Computed values

Q: What does DFT-r2SCAN give for Si on La's site next to Si on La's site in hexagonal La2O3 (space group P-3m1) (charge 0) (remark: such values missed their lab check, which had only other elements)?
A: The lanthanum 3d initial-state core-level shift (CLS) in binding energy with respect to the pristine crystal, for the one atom with the lower value among 2 inequivalent types 3.4 Å from the center of the defect is -0.01 eV, the initial-state ΔEB(La 3d) w.r.t. perfect crystal (one atom at r = 3.4 Å from defect center, higher-valued of 2 site types at this r) is 0.05 eV, the lanthanum 3d initial-state chemical shift in binding energy, referenced to the perfect lattice and averaged over the 2 atoms in the lower-valued of 2 distinct sets lying 4.7 Å from the centre of the defect is 0.05 eV and the average initial-state La 3d core-level shift (CLS, binding-energy scale) from pristine bulk for 2 atoms in the shell 4.7 Å from the defect center, higher in value of the shell's 2 environments is 0.09 eV.

Task: estimate the r²SCAN+rVV10 result for a Ga atom (bonded to 3 C, and to O of the surface) of intact adsorbed GaMe3 on clean (-111)-oriented monoclinic ZrO2 surface (adsorbed at an areal density of 0.75/nm²).
Answer: d_min(Ga–C) 1.98 angstrom, largest bonded Ga–C distance 2.01 angstrom, distance from adsorbate Ga to the bonded surface O atom 2.01 angstrom and height above the topmost non-hydrogen atom of the adsorbate-free surface 1.4 angstrom

Task: estimate the DFT-r2SCAN result for a Zn atom (bonded to 4 O; 3.41 Å from the defect) at an O vacancy holding one H (charge +1; as H on metal; the missing O was bonded to 1 Ga and 3 Zn; nearest metals Zn at 1.7 Å, Zn at 2.1 Å, Zn at 2.2 Å, Ga at 3.0 Å and Zn at 3.4 Å) in amorphous ternary oxide containing gallium and zinc in a mole ratio of 1 to 5 (remark: such values missed their lab check; a learned potential made the glass).
Answer: ⁶⁷Zn C_Q 19.4 MHz and EFG asymmetry parameter η 0.30

Q: What does DFT-r2SCAN give for brittle cleavage parallel to the (211) crystallographic plane of metallic rhodium (space group No. 225) (cleaved between atomic layers spaced 0.78 Å apart) (remark: r2SCAN probably overstates the clean faces' magnetism)?
A: The rigid decohesion energy at an opening of 1.05 Å is 2.862 J/m2, the rigid decohesion energy at an opening of 1.4 Å is 3.647 J/m2, the rigid decohesion energy at an opening of 1.9 Å is 4.409 J/m2, the rigid decohesion energy at an opening of 2.6 Å is 4.976 J/m2, the rigid decohesion energy at an opening of 3.6 Å is 5.269 J/m2 and the rigid separation energy in the large-separation limit is 5.357 J/m2.

Task: estimate the r²SCAN+rVV10 result for polar Pca2₁ HfO2 containing Y on 6.25% of cation sites together with compensating O-site vacancies on 1.56% of O sites ((111) epitaxial film, biaxial strain of -2%, alloy modelled by one Hf30Y2O63 SQS, spatially uniform switching via a tetragonal structure) (remark: not checked against measurements).
Answer: transition-state energy for polarization switching, relative to the initial polar state 57.2 meV per formula unit, energy difference between the reversed and initial states at fixed dopant positions 20.8 meV per formula unit, ½ΔP on switching, c-axis component 52.2 μC cm⁻² and out-of-plane component of the spontaneous polarization (Ps) 31.1 μC cm⁻²

Task: estimate the RPBE//r²SCAN+rVV10 result for the reaction Al* + 3 F* + 3 H2(g) → Al vacancy + AlH3(g) + 3 HF(g) at a top Al atom (originally bonded to 6 F) on α-AlF3(01-12), six-coordinated site (1.92 nm² supercell) (remark: r2SCAN+rVV10 missed its lab check on which materials etch).
Answer: total reaction energy per atom removed 8.12 eV

Q: What does r²SCAN molecular dynamics give for one impact of a neutral 35 eV Ar atom on (100)-oriented Si slab with a 2×1 reconstruction and every dimer atom singly terminated by Br (impinging along the normal 0.1 Å from the top atom (Br), path 0.10 Å from Br raised 2.1 Å above the top and 0.70 Å from Si at the top, 0 K substrate, depth positive below the host's top atom, negative above) (remark: one trajectory, not a mean)?
A: The kinetic energy of the impinging particle at a simulation time of 39 fs is 6.07 eV and the kinetic energy of the impinging particle at a simulation time of 51.3 fs is 6.15 eV.

Task: estimate the DFT-r2SCAN result for an O atom (bonded to 3 In; 3.08 Å from the defect) at an O vacancy with one H 4.4 Å away (charge +1; as H on metal; the missing O was bonded to 1 In and 2 Ga; the metals nearest to the vacant site are Ga at 2.1 Å, Ga at 2.5 Å, In at 2.7 Å, In at 3.1 Å and Ga at 3.2 Å) in amorphous In-Ga oxide (In:Ga = 2:1) (remark: not checked against measurements; a learned potential made the glass; without the cell's charged background, about 0.2 eV higher per unit of positive charge; with the core hole its sign may differ).
Answer: initial-state O 1s binding energy relative to the average for oxygen in the defect-free film -0.29 eV and ΔEB(O 1s, initial state) with respect to the same site in the defect-free cell 0.09 eV